DFT results

B2 CsI; revPBE+D3; electronic permittivity 3.22; vs measured: electronic permittivity 3.09 (low temperature)